When a substitutional Ge impurity at the La site adjacent to a missing La atom (Ge_La–V_La) in A-La₂O₃ (charge -1, spin 1/2, about C1 symmetry, nucleus: La with 7 O at 2.34 to 2.71 Å, 2.71 Å from the atom with the most spin) is calculated with DD-PBE0 on HSE06 geometries (remark: this charge is never the stable one; the isotropic part lacks core polarization), the ¹³⁹La isotropic hyperfine coupling constant is -16.4 MHz and the lanthanum-139 axial hyperfine parameter b (with A∥ = a + 2b) is 0.65 MHz.